At the DFT-LDA level, Ag replacing Pt in rhombohedral Hf2PtNiSi2 (space group R3m) (1 of 4 replaced) (remark: doubtful: it includes the strain energy of another functional's geometry) shows a substitution energy of 3.07 eV.
According to r²SCAN+D3(BJ)-ATM, Re replacing Cd in tetragonal Cu2CdGeTe4 (space group I-42m) (1 of 4 replaced) has a substitution energy of 3.41 eV.
According to N12, Ta replacing Hf in tetragonal Hf2Zn (space group I4/mmm) (1 of 18 replaced) has a substitution energy of 0.69 eV.
According to HSE06 hybrid DFT, Br replacing Se (site 1 of 6) in a sheet of WMo4S4Se6 (1 of 12 replaced) (remark: doubtful) has a substitution energy of 1.57 eV.
According to optB88-vdW, As substituting for Te in 1T-SiTe2 (space group P-3m1) (1 in 36) (remark: doubtful: it includes the strain energy of another functional's geometry) has a substitution energy of 0.49 eV.
According to HSE06 hybrid DFT, Si substituting for Al in Ni5Al2Ge (space group C2/m) (1 in 8) has a substitution energy of 0.13 eV.
At the vdW-DF3-opt2 level, Rb replacing Ba in trigonal Na3Ba3SbBi2 (space group P31m) (1 of 9 replaced) shows a substitution energy of 1.61 eV.
According to DFT (PBEsol), C replacing O (next to 5 Hf and 1 Zr) in triclinic Hf3ZrO (space group P1) (1 of 6 replaced) has a substitution energy of 3.70 eV.
According to r2SCAN meta-GGA, Li replacing Mg in orthorhombic MgW2O6 (space group Pmn21) (1 of 4 replaced) has a substitution energy of -0.21 eV.
According to MACE-MPA-0 (machine-learned potential), Na substituting for Hf in HfNb2C2 (space group C2/m) (1 in 7) has a substitution energy of 3.92 eV.
At the HSE06 hybrid DFT level, Bi replacing Sn in Cr3Si-type Mo3Sn (1 of 8 replaced) shows a substitution energy of 1.73 eV.
At the vdW-DF-cx level, W substituting for Ti in ScTiIr (space group P31m) (1 in 9) (remark: doubtful: it includes the strain energy of another functional's geometry) shows a substitution energy of 1.07 eV.
At the DFT (PBEsol) level, Te replacing S (site 2 of 2) in monoclinic SrB2S4 (space group P2/m) (1 of 16 replaced) shows a substitution energy of 1.71 eV.
At the HSE06 hybrid DFT level, Ir replacing vanadium in alpha-zinc orthovanadate (1 of 4 replaced) shows a substitution energy of 8.95 eV.
At the AM05 level, Sn replacing Ga (4-fold site) in orthorhombic YRh2Ga2 (space group Cmme) (1 of 12 replaced) (remark: doubtful: it includes the strain energy of another functional's geometry) shows a substitution energy of 0.42 eV.
According to MS0, In replacing Pb (6-fold site) in orthorhombic ordered PbS0.5Te0.5 (space group Pmc21) (1 of 16 replaced) (remark: doubtful: it includes the strain energy of another functional's geometry) has a substitution energy of 0.40 eV.
According to rev-vdW-DF2, Sn replacing Al (11-fold site) in δ-Al3Ni2 (space group P-3m1) (1 of 18 replaced) (remark: doubtful: it includes the strain energy of another functional's geometry) has a substitution energy of 1.12 eV.
According to r²SCAN+D4, Br replacing Se in orthorhombic BaAg2SiSe2Te2 (space group Fmm2) (1 of 8 replaced) (remark: doubtful) has a substitution energy of 0.61 eV.
At the SevenNet-l3i5 (machine-learned potential) level, Fe replacing Rh in cubic ScHfRhZn (space group F-43m) (1 of 8 replaced) shows a substitution energy of 1.31 eV.
According to PET-OMat-S (machine-learned potential), Ni replacing Au in tetragonal Au2AgIn2Sn (space group P-4m2) (1 of 8 replaced) has a substitution energy of 0.34 eV.
At the AM05 level, Te replacing S (6-fold site) in hexagonal Nb3S4 (space group P63/m) (1 of 16 replaced) (remark: doubtful: it includes the strain energy of another functional's geometry) shows a substitution energy of 2.32 eV.
According to r²SCAN+SOC, Mg replacing In in trigonal Y3IrPdAgIn3 (space group P3) (1 of 9 replaced) (remark: doubtful: it includes the strain energy of another functional's geometry) has a substitution energy of 0.57 eV.
At the DFT (PBEsol) level, Ta replacing Hf (next to 4 C and 2 N) in tetragonal Hf2NbCN2 (space group I4mm) (1 of 10 replaced) shows a substitution energy of 0.80 eV.
At the HSE06 hybrid DFT level, Cu replacing Rh in cubic ZrRh3B (space group Pm-3m) (1 of 24 replaced) (remark: doubtful: it includes the strain energy of another functional's geometry) shows a substitution energy of 2.58 eV.
At the r2SCAN meta-GGA level, Sr replacing Mg in chalcopyrite magnesium silicon phosphide (1 of 10 replaced) shows a substitution energy of 0.16 eV.
According to r2SCAN meta-GGA, Ti substituting for Sc in Sc2Pt9Ni (space group P4/mmm) (1 in 4) (remark: doubtful: it includes the strain energy of another functional's geometry) has a substitution energy of 0.28 eV.
At the HSE06 hybrid DFT level, P replacing Sn in monoclinic GeSi5C5Sn (space group Pm) (1 of 4 replaced) (remark: doubtful: it includes the strain energy of another functional's geometry) shows a substitution energy of -0.79 eV.
According to r²SCAN+SOC, Pb substituting for Si in MgCu2SiSe4 (space group Pmn21) (1 in 4) (remark: doubtful: it includes the strain energy of another functional's geometry) has a substitution energy of 1.18 eV.
According to r²SCAN+D3(BJ), Sn substituting for Ge in Ti5Ge3 (space group P-31m) (1 in 18) (remark: doubtful: it includes the strain energy of another functional's geometry) has a substitution energy of 1.26 eV.
According to AM05, La replacing Sr in orthorhombic Sr2Ag4GaSn3 (space group C222) (1 of 6 replaced) (remark: doubtful: it includes the strain energy of another functional's geometry) has a substitution energy of -0.56 eV.
According to DFT (PBEsol), Li replacing Mg (site 2 of 3) in monoclinic ordered Mg0.625Zn0.375O (space group P2/m) (1 of 10 replaced) has a substitution energy of 3.15 eV.
At the PET-OMat-S (machine-learned potential) level, Al replacing Pt (site 4 of 4) in monoclinic Fe3Pt5 (space group P2/m) (1 of 20 replaced) shows a substitution energy of -1.13 eV.